Simulation summary

r2SCAN predicts that SrO₂ (strontium dioxide) (space group No. 139) has a r2SCAN electronic dielectric constant of 3.10.
r2SCAN predicts that In₂SeS₂ (space group No. 109) has a r2SCAN electronic dielectric constant of 4.66.
r2SCAN gives Ca₂BaO₃ (space group No. 164) a r2SCAN electronic dielectric constant of 3.77.
r2SCAN predicts that VBaN₂ (space group No. 64) has a r2SCAN electronic dielectric constant of 13.63.
r2SCAN gives α-gallium germanium telluride a r2SCAN electronic dielectric constant of 10.28.
r2SCAN predicts that SrTe₃O₈ (space group No. 84) has a r2SCAN electronic dielectric constant of 4.69.
r2SCAN predicts that GaHo₃S₆ (space group No. 36) has a r2SCAN electronic dielectric constant of 6.02.
r2SCAN gives Cd2SnSiP4 (space group I-4) a r2SCAN electronic dielectric constant of 10.04.
r2SCAN predicts that MoAs₂O₇ (space group No. 14) has a r2SCAN electronic dielectric constant of 3.53.
r2SCAN predicts that Sn₇Ba₁₆CS₃₂ (space group No. 1) has a r2SCAN electronic dielectric constant of 4.98.
r2SCAN predicts that BiAlB₂O₆ (space group No. 148) has a r2SCAN electronic dielectric constant of 3.92.
r2SCAN gives YSbSe3 (space group Pnma) a r2SCAN electronic dielectric constant of 11.64.
r2SCAN predicts that LiNbF6 (space group R-3) has a r2SCAN electronic dielectric constant of 2.30.
r2SCAN gives InCuSiSe₄ (space group No. 82) a r2SCAN electronic dielectric constant of 7.56.
r2SCAN gives Ba2WO5 (space group Pnma) a r2SCAN electronic dielectric constant of 4.22.
r2SCAN predicts that LiHg2AlSe4 (space group I-4) has a r2SCAN electronic dielectric constant of 6.89.
r2SCAN predicts that HfOS (space group P213) has a r2SCAN electronic dielectric constant of 6.52.
r2SCAN gives ZnMgK₂F₆ (space group No. 225) a r2SCAN electronic dielectric constant of 2.13.
r2SCAN gives Sn₂ZnBeAs₄ (space group No. 82) a r2SCAN electronic dielectric constant of 12.39.
r2SCAN gives GeAs₂Se₄ (space group No. 166) a r2SCAN electronic dielectric constant of 31.75.
r2SCAN predicts that NbCa₂O₄Cl (space group No. 57) has a r2SCAN electronic dielectric constant of 3.27.
r2SCAN gives BeCdTe₂ (space group No. 33) a r2SCAN electronic dielectric constant of 7.27.
r2SCAN predicts that defect chalcopyrite zinc gallium sulfide (space group No. 82) has a r2SCAN electronic dielectric constant of 5.51.
r2SCAN gives NaKS₂ (space group No. 194) a r2SCAN electronic dielectric constant of 3.19.
r2SCAN predicts that Rb₂SeCl₄ (space group No. 123) has a r2SCAN electronic dielectric constant of 2.74.
r2SCAN gives Ba3Ga4O9 (space group P-1) a r2SCAN electronic dielectric constant of 3.23.
r2SCAN predicts that Ca3Si2O6(OH)2·2H2O (space group Cc) has a r2SCAN electronic dielectric constant of 2.70.
r2SCAN gives gurimite (barium orthovanadate) a r2SCAN electronic dielectric constant of 3.68.
r2SCAN predicts that GeSbTe₃ (space group No. 148) has a r2SCAN electronic dielectric constant of 18.31.
r2SCAN predicts that AuRbSe (space group No. 63) has a r2SCAN electronic dielectric constant of 4.58.
r2SCAN gives MgMoO4 (space group P-1) a r2SCAN electronic dielectric constant of 4.47.
r2SCAN gives W₂LuLiO₈ (space group No. 13) a r2SCAN electronic dielectric constant of 4.15.